DFT results

CrSi12As6 (0001) [R-3]
functional: r²SCAN
work function: 3.78 eV

CrSiP2ON5 [Cm], temperature: 300, grain: 20
functional: Boltzmann equation in r2SCAN
mean width of the phonons, as a share of their frequency, at 300 K by the Boltzmann equation in r2SCAN: 0.50 %
share of the lattice thermal conductivity that is tunnelling between modes at 300 K by the Boltzmann equation in r2SCAN: 0.33 %